{"compound": "VMn6Sn6", "space_group": "P6/mmm", "method": "PBE", "calculated lowest unoccupied minus highest occupied band energy on the Brillouin-zone sampling grid (can exceed the band gap, 0 if smaller than 0.1 eV) [eV]": 0.00}